Formula & Space group & System & Functional & Remark & Result \\
\hline
Ba$_{12}$Sr$_{4}$Ca$_{7}$Mo$_{8}$O$_{48}$B & No. 1 & - & HSE06 & - & density 5.44 g/cm³; energy above competing phases 39 meV/atom \\
CoFeTa$_{2}$GeSb & No. 24 & (101) slab, no spin & r2SCAN+rVV10 & - & surface energy 2.74 J/m² \\
Zr$_{4}$C$_{2}$ON & No. 166 & - & r²SCAN & - & volume 12.6 Å³ per atom \\
NdKS$_{2}$ & No. 166 & (0001) slab & r2SCAN+rVV10 & - & surface energy 0.64 J/m² \\
W$_{2}$B & No. 87 & - & r²SCAN & - & net magnetic moment 0.00 μB per atom \\
Mo$_{3}$Sb & No. 129 & - & r²SCAN & - & formation energy 0.04 eV per atom \\
IrBaGe$_{3}$ & No. 65 & - & r²SCAN & - & bulk modulus 83 GPa \\
Th3InN & Pm-3m & (211) surface & r²SCAN & - & work function 3.28 eV \\
Al3Mo8N16 & P2/m & (10-2) surface & r²SCAN & - & work function 5.50 eV \\
ZrInF$_{7}$ & No. 14 & (100) slab & r²SCAN & - & surface energy 0.49 J/m² \\
Mg12Zn3TcTe16 & I-43m & - & r2SCAN+rVV10 & - & volume 32.4 Å³ per atom \\
Ga$_{2}$Ta$_{2}$ZrC$_{2}$ & No. 194 & - & r²SCAN & - & net magnetic moment 0.00 μB per atom \\
MgYKSeS$_{2}$ & No. 160 & - & r²SCAN & - & density 3.13 g/cm³; energy above competing phases 33 meV/atom; cohesive energy 4.46 eV/atom \\
Ca3Pd4Sn13 & Pm-3n & - & r²SCAN & - & net magnetic moment 0.00 μB per atom \\
fresnoite-type V$_{3}$Rb$_{2}$O$_{8}$ & - & - & r²SCAN & the magnetic order is undecided & net magnetic moment 0.08 μB per atom \\
AlFe$_{4}$Si$_{3}$ & No. 146 & - & r²SCAN & - & shear modulus 117 GPa; Young's modulus 289 GPa \\